The (0001) facet of Co₃V in P6₃/mmc (12.0 Å film) was studied in DFT-PBEsol (remark: doubtful), where its work function equals 5.17 eV. Within DFT-HSE06, the (100) facet of Br₆Li₂MnTl in P-1 (5.2 Å film) (remark: doubtful: the cells may differ in a second way, such as a distortion that only some of them made, so their differences needn't come from the stated change) is found to have a calculated band gap of 0.72 eV. Within HSEsol, a free-standing 2D crystal of PbSeTeZn in P3m1 (3 layers) is found to have a calculated band gap of 0.92 eV. Within PBEsol+DMFT, Co₅Fe₂Ni₂Si in P4/mmm is found to have a largest lasting moment of a d shell in the paramagnet of 1.931 μB and a largest instantaneous moment of a d shell of 2.452 μB.